Task: estimate the DFT (r2SCAN) result for chalcopyrite-type CuPN2 (temperature: 300, grain: 20).
Answer: isotope-pure κph at T = 300 K, averaged over directions (BTE, r2SCAN) 14.91 W/m·K, average phonon linewidth-to-frequency ratio at 300 K from the Boltzmann transport equation with r2SCAN 2.4 %, proportion of κL due to wave-like phonon tunnelling at 300 K (Boltzmann equation, r2SCAN) 2 % and four-phonon contribution to the total scattering rate of heat-carrying phonons at 300 K (BTE, r2SCAN) 19 %